With TM, we obtain for the Ce<sub>Sr</sub> defect (4-fold site) in orthorhombic SrHfO<sub>3</sub> (Cmcm, #63) (1 in 8) (remark: doubtful) a total spin moment per cell of 1.273 μ_B and a largest single-site spin moment (m<sub>max</sub>) of 1.194 μ_B.
Calculations on the Zr<sub>Pt</sub> defect in L12 CrPt<sub>3</sub> (Pm-3m, #221) (1 in 24) with r2SCAN (remark: doubtful) yield a total spin moment per cell of 25.74 μ_B.
Calculations on a substitutional vanadium impurity at the cobalt site in FeSi-type CoSi (1 in 16) with PBEsol+SOC (remark: doubtful: the moment doesn't fit the electron count, so bands are partly filled on this k-mesh) yield a total spin moment per cell of 2.258 μ_B, a largest single-site spin moment (m<sub>max</sub>) of 0.924 μ_B and a magnitude of the largest atomic orbital magnetic moment of 0.016 μ_B.
With PBEsol, we obtain for the P<sub>Cu</sub> defect in 3R-CuAlO<sub>2</sub> (1 in 13) a total spin moment per cell of 2 μ_B and a largest single-site spin moment (m<sub>max</sub>) of 0.310 μ_B.